compound; symmetry; system; method; result
Ba8ZnGa2; P-1; H_i^{0} center, 33-atom simulation cell; optPBE-vdW; DOS within ~0.4 eV of E_F 1.036 states/eV per atom
BaCrNiAs2; I-4m2; Va_As^{0} center, 25-atom simulation cell; PBEsol; "DOS within ~0.4 eV of E_F 0.605 states/eV per atom; spin polarization around the Fermi energy 27.43 %; M_tot per cell 11.41 Bohr magnetons; highest spin magnetic moment among all atomic sites 2.954 Bohr magnetons"